hydroxyl-terminated beta-Ga₂O₃ (010) surface carrying 5.8 OH/nm² at terminal sites and 5.8 OH/nm² at bridging sites, adsorbed product of the step OH* + EtSH → SEt* + H2O, θ = 0.73 nm⁻²; r²SCAN on r²SCAN+rVV10 geometries (remark: the product may have lower forms); vacuum level with the adsorbate relative to that of the adsorbate-free surface: -0.02 eV
MoCp(CO)2(NO) adsorbed on Mo(111); r²SCAN+rVV10//rev-vdW-DF2 (remark: the same calculation in rev-vdW-DF2 missed its lab check on binding energies); harmonic free energy of adsorption at 10 Pa and 200 °C: -4.72 eV; harmonic free energy of adsorption at 10 Pa and 300 °C: -4.38 eV; harmonic free energy of adsorption at 10 Pa and 400 °C: -4.05 eV
an O vacancy with added S near the interface of amorphous Al2O3 on amorphous InGaZnO4, 5.1 Å into the amorphous Al2O3 from interface 1; HISS (remark: one site in one model; a nearby site is lower; a lower state of another sort isn't counted; a lower structure may be missing; includes a wider rearrangement of the stack; not checked against measurements); passivation reaction energy (negative if exothermic) exchanging atoms with orthorhombic S8 (Fermi level at mid-gap of amorphous InGaZnO4): 0.06 eV; passivation reaction energy (negative if exothermic) from H₂S, releasing H₂, Fermi level at mid-gap of amorphous InGaZnO₄: 0.56 eV
gaseous GeCl(NMe2)2⁻, singlet, anion of: chlorobis(dimethylamido)germanium; ωB97X-D3(BJ); E_ZPE: 4.471 eV
the reaction Ir(MeCp)(cod)(g) + 5 HCHO(g) → Ir(s) + 19/6 cyclo[C(CH2)CHCHCHCH](g) + 5 H2O(g), cod: 1,5-cyclooctadiene; ωB97M(2) with measured sublimation enthalpies (remark: the same calculation in ωB97M-V missed its lab check); heat of reaction at 298 K (ΔH): -0.44 eV
thermal AB-cycle ALD of NiSi (A = Ni(CH₂CHCH₂)₂, B = Si₃H₈) on Ni/Si-terminated NiSi(111), doses: 10 Pa for 2 s then 100 Pa for 10 s, with 5 s purges; a mean-field microkinetic model on r²SCAN+rVV10//rev-vdW-DF2 (worse than guessing on published processes) (remark: this model missed its lab check; growth from the precursor alone may be false; the model has no sink for the precursor's carbon, so any that stays limits growth; self-limited growth, off the film's composition, with solid C favoured); net growth per cycle of nickel at a deposition temperature of 300 °C: 3.0 atoms/nm²; net growth per cycle of silicon at a deposition temperature of 300 °C: 6.1 atoms/nm²
the gas-phase reaction Mo(NEt2)6 + NH3 → Mo(NH2)(NEt2)5 + HNEt2; PBE0-D3(BJ) (remark: not checked against measurements; a species has a lower, rearranged form; the barrier from the reactants' complex may be much higher); ΔH‡ (298 K), one step, relative to separated reactants: 292.3 kJ/mol; activation entropy ΔS‡ at 298 K and 1 bar, elementary step, referenced to the isolated reactants: -181 J/(mol K)
α-cristobalite SiO2(101) with 4.9 F per nm², etch step (*O)SiF3 + CHF3(g) → *OCHF2 + SiF4(g) (CHF3 breaking the last Si-O back bond; once the site has reacted with 2 HF), 1.63 nm² cell; r²SCAN+rVV10 (remark: charges from the smooth valence density); net atomic charge of the reacting Si in the TS from Bader analysis: 3.30 e; net atomic charge of the reacting O in the TS from Bader analysis: -1.53 e; net atomic charge of the reacting C in the TS from Bader analysis: 1.60 e; net atomic charge of the reacting F in the TS from Bader analysis: -0.84 e